Task: estimate the DFT (r2SCAN) result for the (001) surface of SrTa2Ir2 in I4/mmm.
Answer: surface energy 1.30 J/m²

Q: What does DFT (r2SCAN) give for the (0001) surface of BaAl₂Ti₂O₈ (barium aluminum titanium oxide) in #147 (remark: may be polar)?
A: The surface energy is 1.90 J/m².

Task: estimate the DFT (r2SCAN) result for the (100) surface of Ca₂BeN₂ (calcium beryllium nitride) in #14.
Answer: surface energy 0.92 J/m²

Q: What does DFT (r2SCAN) give for the (001) surface of YZr₄N₅ (yttrium zirconium nitride) in #87?
A: The surface energy is 1.45 J/m².

Task: estimate the DFT (r2SCAN) result for the (101) surface of V5Si3 in I4/mcm.
Answer: surface energy 2.45 J/m²

Q: What does DFT (r2SCAN) give for the (102̄) surface of SrLaFeRuO₆ in #7?
A: The surface energy is 1.41 J/m².

Task: estimate the DFT (r2SCAN) result for the (111) surface of Ca6HfO8 in Fm-3m.
Answer: surface energy 1.60 J/m²

Q: What does r2SCAN+rVV10 give for the (201) surface of Cs2In7Sb in P-4m2?
A: The surface energy is 0.51 J/m².

Task: estimate the DFT (r2SCAN) result for the (101̄0) surface of BABF (BaAl(BO₃)F₂) in #190.
Answer: surface energy 0.86 J/m²

Q: What does r2SCAN+rVV10 give for the (101̄4) surface of Rb₃Ga₂As₂ (rubidium gallium arsenide) in #166?
A: The surface energy is 0.23 J/m².

Task: estimate the DFT (r2SCAN) result for the (101) surface of α-cobalt orthosilicate.
Answer: surface energy 1.28 J/m²

Task: estimate the r2SCAN+U result for the (11-1) surface of Cu11V6O26 in P-1.
Answer: surface energy 0.88 J/m²

Task: estimate the r2SCAN+rVV10 result for the (211) surface of YTe₂ (yttrium telluride) in #129.
Answer: surface energy 0.53 J/m²

Q: What does DFT (r2SCAN) give for the (101) surface of CdSb2S4 in C2/m?
A: The surface energy is 0.19 J/m².

Q: What does r2SCAN+rVV10 give for the (021) surface of intermetallic Hg₈In in #12 (remark: perhaps lowered by a distortion)?
A: The surface energy is 0.49 J/m².

Q: What does DFT (r2SCAN) give for the (120) surface of yttrium dititanate (Y₂Ti₂O₇) in #14?
A: The surface energy is 1.12 J/m².